DFT results

## LiO₄RuSn (Imma)
r2SCAN results
saturation magnetisation μ_0M_s: 0.036 T
spin polarisation P(E_F): -66 %

## Sb2TeSe2 (R3m)
r2SCAN results
non-SOC r2SCAN band gap: 0.56 eV